First-principles data

## amorphous InGaZnO4 of low density (4.75 g/cm³), O atom (neighbours Zn at 1.87 Å (which has 3 O), Zn at 1.95 Å (4 O), Ga at 2.04 Å (3 O); 2.96 Å from the defect) at an O vacancy (charge 0; the missing O was bonded to 1 In and 2 Ga; nearest metals Ga at 1.5 Å, In at 1.9 Å, Ga at 2.7 Å, Zn at 3.2 Å and Zn at 3.3 Å), 1 eV broadening, energy scale calibrated to ZnO's measured peak
r2SCAN with a full core hole results
remark: such values missed their lab check; a learned potential made the glass
leading-edge position of the O K-edge XAS at σ_abs = 0.25 Mb: 531.61 eV
spectral centroid Ec of the oxygen K-edge absorption in the range 528 to 548 eV: 538.41 eV
E_peak (O K-edge XAS, peak 1 of 3): 533.0 eV
energy of the 2nd of 3 maxima in the oxygen K-edge X-ray absorption spectrum: 536.6 eV
energy of the 3rd of 3 peaks in the O K-edge XAS spectrum: 539.0 eV